First-principles data

formula & symmetry & theory & calculated VBM–CBM gap [eV] \\
\hline
Pt$_3$Se$_4$Te$_2$ & C2/m & LDA & 0.00 \\
HfSnSi2O8 & P-1 & PBE & 2.57 \\